Computed values

Formula  Space group  Case  Functional  Computed bandgap [eV]  experimental value
mercury(II) telluride (HgTe)  #194  at 4 GPa  HSE06 hybrid DFT  0.0  HgTe (F-43m) at ambient pressure: band gap 0.0 eV (300 K)
Ag2Cu3CoSn2  #6  at 2 GPa  MS1  0.0  -
Y4LuP5  #87  -  WC  0.0  -
ZrMoSi  #62  -1% biaxial strain in the (100) plane  r2SCAN meta-GGA  0.0  -
Sc3FeIn  #221  -  HSE06 hybrid DFT  0.0  -
AlInTa2O8  #8  on the lattice of InFeTa2O8  HSE06 hybrid DFT  5.5  -
Ga2Al2BAs5  #1  P1 order with 53% unlike pairs  HSE06 hybrid DFT  1.5  -
HfNbSnS6  #8  -  HSE06+D3(BJ)  0.0  -